* deposition of solid Mo from gaseous MoCl4 and HI by MoCl4 + 4 HI → Mo + 2 I2 + 4 HCl, with all other species gaseous: ωB97M-V with measured sublimation enthalpies (remark: this method missed its lab check) enthalpy change of the reaction at 298 K -0.20 eV
* CH2CCH2* + O* -> CH2CCH* + OH* on Ru (10-11): rev-vdW-DF2 (remark: this method missed its lab check) E_act vs. separately adsorbed reactants 1.21 eV